DFT results

Li3Be2I7 (space group C2) / r2SCAN+rVV10 / density: 3.99 g cm⁻³ / cohesion energy: 2.88 eV/atom